{"compound": "gaseous CFClI", "system": "name: chlorofluoroiodomethyl radical", "method": "ωB97X-D3(BJ)", "Hirshfeld spin population on the Cl atom": 0.14, "Hirshfeld spin population on the I atom": 0.14}
{"compound": "gaseous MoO2Cl(NH2)⁺", "system": "doublet, cation of: amidochlorodioxomolybdenum", "method": "ωB97X-D3(BJ)", "Hirshfeld spin population on the Cl atom": 0.03, "Hirshfeld ρ_spin(NH2)": 0.93}
{"compound": "gaseous MoOCl(OEt)", "system": "name: chloro(ethoxo)oxomolybdenum", "method": "ωB97X-D3(BJ)", "Hirshfeld spin population on the Cl atom": 0.11, "Hirshfeld (stockholder) spin population on the OCH₂CH₃ ligand": 0.10}
{"compound": "gaseous SiH2ClI⁻", "system": "doublet, anion of: chloroiodosilane", "method": "ωB97X-D3(BJ)", "Hirshfeld spin population on the Cl atom": 0.14, "Hirshfeld spin population on the I atom": 0.23}
{"compound": "gaseous SiH2ClBr⁻", "system": "doublet, anion of: bromochlorosilane", "method": "ωB97X-D3(BJ)", "Hirshfeld spin population on the Cl atom": 0.15, "Hirshfeld spin population on the Br atom": 0.18}
{"compound": "gaseous MoO2ClBr⁻", "system": "doublet, anion of: bromochlorodioxomolybdenum", "method": "ωB97X-D3(BJ)", "Hirshfeld spin population on the Cl atom": 0.08, "Hirshfeld spin population on the Br atom": 0.07}
{"compound": "gaseous MoOCl(OMe)", "system": "name: chloro(methoxo)oxomolybdenum", "method": "ωB97X-D3(BJ)", "Hirshfeld spin population on the Cl atom": 0.11, "Hirshfeld α − β electron population of the CH3O fragment": 0.10}
{"compound": "gaseous MoOCl(OH)⁺", "system": "doublet, cation of: chloro(hydroxo)oxomolybdenum", "method": "ωB97X-D3(BJ)", "Hirshfeld spin population on the Cl atom": 0.04, "spin population (Hirshfeld) of the hydroxido ligand": 0.04}